DFT results

crystal & space group & case & experiment & method & remark & result \\
\hline
In$_{2}$Pd$_{2}$AuNi & P3m1 & lattice parameters set to NiAuCu$_{2}$In$_{2}$ values & - & rSCAN & - & electronic DOS in a window of about ±0.2 eV centered on the Fermi energy 0.381 states/eV per atom \\
D019 V3Sn & P63/mmc & - & - & MS2 & - & electronic DOS in a window of about ±0.2 eV centered on the Fermi energy 1.113 states/eV per atom \\
GeSiCSn & P$\bar{4}$m2 & - & - & LDA & - & electronic DOS in a window of about ±0.2 eV centered on the Fermi energy 0.206 states/eV per atom \\
L10 FeNi & P4/mmm & - & Fe0.5Ni0.5 (alloy, Fm-3m): ordered moment = 2.6 μB (for Fe, neutron diffraction and magnetometry) & PBE & - & electronic DOS in a window of about ±0.2 eV centered on the Fermi energy 0.637 states/eV per atom; average v$_{F}$ 4.637 10⁵ m/s; electron spin polarization in an energy window around E$_{F}$ -46.50 %; maximum spin magnetic moment on a single atom 2.658 Bohr magnetons \\
Pb2AsF & Pmmn & - & - & rSCAN & doubtful & electronic DOS in a window of about ±0.2 eV centered on the Fermi energy 0.065 states/eV per atom \\
L12 PtCo$_{3}$ & - & P = 20 GPa & - & r2SCAN & - & electronic DOS in a window of about ±0.2 eV centered on the Fermi energy 0.841 states/eV per atom; average v$_{F}$ 3.710 10⁵ m/s; electron spin polarization in an energy window around E$_{F}$ -69.49 %; maximum spin magnetic moment on a single atom 2.014 Bohr magnetons \\
TaTiGe$_{2}$ & Pmm2 & - & - & MS2 & - & electronic DOS in a window of about ±0.2 eV centered on the Fermi energy 0.426 states/eV per atom; average v$_{F}$ 6.052 10⁵ m/s \\
Ni$_{3}$Pd$_{3}$CoMn & P4mm & uniaxially strained by +2% along [001], zero transverse strain & - & PBE & - & electronic DOS in a window of about ±0.2 eV centered on the Fermi energy 1.090 states/eV per atom; electron spin polarization in an energy window around E$_{F}$ -65.15 %; maximum spin magnetic moment on a single atom 3.619 Bohr magnetons; E$_{strained}$ − E$_{unstrained}$ 3.486 meV/atom; uniaxial stress σ (positive in tension) 4.280 GPa \\